crystal	symmetry	system	theory	result
SnSi7	P21/m	neutral Cu interstitial, 32-atom cell	r²SCAN+SOC	density of states within about 0.4 eV of the Fermi energy 0.143 states/eV per atom
GdPd4In	F-43m	-	HSE	density of states within about 0.4 eV of the Fermi energy 0.371 states/eV per atom; spin polarization near EF 8.91 %; maximum local spin moment 7.109 μ_B